Q: What does DD-PBE0 on HSE06 geometries give for Mn on Ga's site next to P on N's site in wurtzite GaN (P63mc) (charge +2, spin 1, about C3v symmetry, nucleus: Ga with 4 N at 1.94 to 1.98 Å, 4.82 Å from the atom with the most spin)?
A: The quadrupole coupling eQVzz/h of ⁶⁹Ga is 12.6 MHz and the net spin on the atom (in its Voronoi cell) is 0.001 electrons.

Task: estimate the DD-PBE0 on HSE06 geometries result for Os on Ga's site in beta-Ga2O3 (C2/m) (charge +1, spin 1, on the Ga site with 6 O at a mean 2.00 Å, about Cs symmetry, nucleus: Ga with 4 O at 1.82 to 1.90 Å, 3.36 Å from the atom with the most spin).
Answer: quadrupole coupling eQVzz/h of ⁶⁹Ga 22.0 MHz and net spin on the atom (in its Voronoi cell) 0.006 electrons